Calculated properties

Within rev-vdW-DF2, MoI4* → MoI3* + I* on Mo(110) precovered with 10.7 NH/nm² (1.12 nm² cell) (remark: this method missed its lab check on clean surfaces' barriers; the barrier may be far too high, as the path may not begin at the reactant's lowest pose; the layer rearranges into a higher form than its reference, and a lower one may exist) is found to have a transition-state energy relative to the gas-phase reactant of -2.43 eV.

Within rev-vdW-DF2, SiCl4* → SiCl3* + Cl* on O-precovered, Si-terminated tetragonal WSi2(112) (12.1 O/nm²) (1.24 nm² cell) (remark: this method missed its lab check on clean surfaces' barriers; the barrier may be too high, as the path starts above the reactants' lowest state; the surface itself rearranges; the layer rearranges into a higher form than its reference, and a lower one may exist; may include a further rebuilding of the surface; the barrier may be too low, as DFT didn't follow the whole path) is found to have a transition-state energy relative to the gas-phase reactant of 1.61 eV.

SiH3CH3* → SiH2CH3* + H* over Si-terminated CoSi2(111) in the presence of 3.6 CO per nm² (1.12 nm² cell) was studied in rev-vdW-DF2 (remark: this method missed its lab check on clean surfaces' barriers; any barrier to entering the layer is left out), where its transition-state energy relative to the gas-phase reactant equals 0.23 eV.

Al(C2H5)3(a) → Al(C2H5)2(a) + C2H5(a) on Al-terminated RuAl(100) with 7.4 adsorbed CO per nm² (1.07 nm² cell) was studied in rev-vdW-DF2 (remark: this method missed its lab check on clean surfaces' barriers; the barrier may be too high, as the path starts above the reactants' lowest state; the surface itself rearranges; the layer rearranges into a higher form than its reference, and a lower one may exist; any barrier to entering the layer is left out; an earlier saddle may be higher), where its transition-state energy relative to the gas-phase reactant equals -0.56 eV.

Within RPBE//rev-vdW-DF2, RuCl2(CO)3(ads) → RuCl(CO)3(ads) + Cl(ads) on Ru(0001) at a Cl precoverage of 3.9 nm⁻² (1.02 nm² cell) (remark: any barrier to entering the layer is left out) is found to have a transition-state energy relative to the gas-phase reactant of -1.33 eV.

the reaction SiH3N(CH3)2* → SiH2N(CH3)2* + H* on Si-terminated TaSi2(10-12) precovered with 15.7 F per nm² (1.53 nm² cell) was studied in r2SCAN+rVV10//rev-vdW-DF2 (remark: the same calculation in rev-vdW-DF2 missed its lab check on clean surfaces' barriers; the layer has a lower arrangement that the search missed; the barrier may be too high, as the path starts above the reactants' lowest state; the surface itself rearranges; counts from the reactant's rearranged layer; the top may be too high, as its layer is in a higher form than the reactant's; the search may have missed a lower arrangement of the layer; may include a further rebuilding of the surface; any barrier to entering the layer is left out), where its transition-state energy relative to the gas-phase reactant equals 0.06 eV.

the decomposition of surface-bound SiCl4 to surface-bound SiCl3 and Cl on Si-terminated MnP-type RhSi(011) (b < a < c) bearing a Rh precoverage of 20.2 per nm² (1.58 nm² cell) was studied in RPBE//rev-vdW-DF2 (remark: the saddle is mainly another motion than the bond's breaking), where its transition-state energy relative to the gas-phase reactant equals 0.67 eV.

the elementary step SiH3OCH(CH3)2* → SiH2OCH(CH3)2* + H* at the Si/Ti-terminated (0001) surface of Ti5Si3 was studied in optB88-vdW//rev-vdW-DF2 (remark: the same calculation in rev-vdW-DF2 missed its lab check; the saddle has no imaginary mode on a rigid slab; the program warned about an electronic state; the barrier may be too low, as DFT didn't follow the whole path; it probably has a faster way to split; the saddle is mainly another motion than the bond's breaking), where its transition-state energy relative to the gas-phase reactant equals -2.56 eV.

the dissociative step Si2Cl6* → 2 SiCl3* on the Si-terminated NbSi2(10-12) slab precovered to 3.9 Si nm⁻² (1.53 nm² cell) was studied in RPBE//rev-vdW-DF2 (remark: the search may have missed a lower arrangement of the layer; DFT didn't follow the whole path), where its transition-state energy relative to the gas-phase reactant equals 1.13 eV.

Within r2SCAN+rVV10//rev-vdW-DF2, dissociation of adsorbed Ni(CH2CHCH2)2 into Ni(CH2CHCH2)(CH2CHCH)* and H* on Ni-terminated δ-Ni2Si(100) (lattice parameters b < a < c) bearing 4.8 I atoms per nm² (1.05 nm² cell) (remark: the same calculation in rev-vdW-DF2 missed its lab check on clean surfaces' barriers) is found to have a transition-state energy relative to the gas-phase reactant of -0.46 eV.

Within rev-vdW-DF2, H loss from adsorbed HCOOH to give COOH* and H* on Rh(211) after preadsorption of 1.7 C5H5 per nm² (1.78 nm² cell) (remark: this method missed its lab check on clean surfaces' barriers; the barrier may be too high, as the path starts above the reactants' lowest state; the layer rearranges into a higher form than its reference, and a lower one may exist; the search may have missed a lower arrangement of the layer; any barrier to entering the layer is left out; the saddle is mainly another motion than the bond's breaking) is found to have a transition-state energy relative to the gas-phase reactant of -0.55 eV.

H loss from adsorbed SiHCl3 to give SiCl3* and H* on the Co/Si termination of CoSi(100) after preadsorption of 8.5 Cl atoms nm⁻² (1.17 nm² cell) was studied in optB88-vdW//rev-vdW-DF2 (remark: the same calculation in rev-vdW-DF2 missed its lab check on clean surfaces' barriers; the layer rearranges into a higher form than its reference, and a lower one may exist; any barrier to entering the layer is left out), where its transition-state energy relative to the gas-phase reactant equals 2.00 eV.

the dissociation of AlH(CH3)2* into AlH(CH3)* and CH3* on the Al/Ir-terminated IrAl(110) surface precovered with 15.6 Ir atoms per nm² (1.02 nm² cell) was studied in RPBE//rev-vdW-DF2 (remark: further bonds break past the saddle), where its transition-state energy relative to the gas-phase reactant equals -1.96 eV.

Within rev-vdW-DF2, the reaction Sc(acac)3* → Sc(CH3C(O)CHC(CH2)O)(acac)2* + H* on Al/Sc-terminated Al3Sc(111) precovered with 10.3 Sc per nm² (2.03 nm² cell, acac: acetylacetonate) (remark: this method missed its lab check on clean surfaces' barriers; the surface itself rearranges) is found to have a transition-state energy relative to the gas-phase reactant of -10.98 eV.

Within rev-vdW-DF2, the reaction AlH2(acac)* → AlH(acac)* + H* on Al-terminated Ni2Al3(10-11) (acac: acetylacetonate) (remark: this method missed its lab check) is found to have a transition-state energy relative to the gas-phase reactant of -2.60 eV.

Within RPBE//rev-vdW-DF2, SiH3N(CH3)2* → N(CH3)2* + SiH3* over NiSi(111) terminated by Ni and Si, PF3 precoverage 2.6 nm⁻² (1.16 nm² cell) (remark: the saddle has no imaginary mode on a rigid slab; the layer rearranges into a higher form than its reference, and a lower one may exist) is found to have a transition-state energy relative to the gas-phase reactant of 0.49 eV.

Within r2SCAN+rVV10//rev-vdW-DF2, the dissociation of adsorbed AlH(CH3)2 into adsorbed Al(CH3)2 and H on the Cl-covered, Al-terminated Al3Ti(110) surface (10.0 Cl nm⁻²) (1.4 nm² cell) (remark: the same calculation in rev-vdW-DF2 missed its lab check on clean surfaces' barriers; the layer has a lower arrangement that the search missed; the barrier may be far too high, as the path may not begin at the reactant's lowest pose; the saddle has no imaginary mode on a rigid slab; the surface itself rearranges; may include a further rebuilding of the surface; any barrier to entering the layer is left out) is found to have a transition-state energy relative to the gas-phase reactant of -0.84 eV.

Within RPBE//rev-vdW-DF2, SiCl3N(CH3)2* dissociation to N(CH3)2* and SiCl3* on the Si termination of ZrSi2(021) (c < a < b setting) (remark: a lower path, on which other bonds change too, may exist; only an estimate, as no saddle converged) is found to have a transition-state energy relative to the gas-phase reactant of 2.14 eV.

Within r2SCAN+rVV10//rev-vdW-DF2, the reaction IrCp(CO)2* → Ir(CO)2* + (Cp)* on Ir(111) precovered with 1.2 (Cp) per nm² (1.61 nm² cell) (remark: the same calculation in rev-vdW-DF2 missed its lab check on clean surfaces' barriers) is found to have a transition-state energy relative to the gas-phase reactant of -3.31 eV and an E_TS(covered) − E_TS(clean), both relative to the gas phase of 0.37 eV.

Within RPBE//rev-vdW-DF2, the reaction Al(hfac)Cl2* → Al(hfac)Cl* + Cl* on Al/Cu-terminated θ-CuAl2(101) (hfac: hexafluoroacetylacetonate) (remark: an earlier saddle may be higher) is found to have a transition-state energy relative to the gas-phase reactant of 0.33 eV.

Within RPBE//rev-vdW-DF2, the reaction SiH4* → SiH3* + H* on Si-terminated PtSi(011) (axes b < a < c) precovered with 5.7 F per nm² (1.58 nm² cell) (remark: the layer has a lower arrangement that the search missed; the surface itself rearranges; counts from the reactant's rearranged layer; any barrier to entering the layer is left out) is found to have a transition-state energy relative to the gas-phase reactant of 0.99 eV.

the reaction AlH3(N(CH3)3)* → AlH3* + N(CH3)3* on Al-terminated Al3Ta(110) precovered with 7.2 CH3 per nm² (1.4 nm² cell) was studied in rev-vdW-DF2 (remark: this method missed its lab check on clean surfaces' barriers; the layer rearranges into a lower form than its reference; only an estimate, as no saddle converged), where its transition-state energy relative to the gas-phase reactant equals -0.12 eV and its E_TS(covered) − E_TS(clean), both relative to the gas phase equals 0.91 eV.

Within RPBE//rev-vdW-DF2, the elementary step SiCl2I2* + * → SiCl2I* + I* on Mo5Si3(110) with Si termination (remark: DFT didn't follow the whole path) is found to have a transition-state energy relative to the gas-phase reactant of 0.58 eV.

AlI3* → AlI2* + I* on NiAl(110) (Al/Ni-terminated) with 1.2 nm⁻² of preadsorbed 1,4-diisopropyl-1,4-diazabutadiene (1.64 nm² cell, iPr-dad: 1,4-diisopropyl-1,4-diazabutadiene) was studied in r2SCAN+rVV10//rev-vdW-DF2 (remark: the same calculation in rev-vdW-DF2 missed its lab check on clean surfaces' barriers; an earlier saddle may be higher), where its transition-state energy relative to the gas-phase reactant equals -2.48 eV.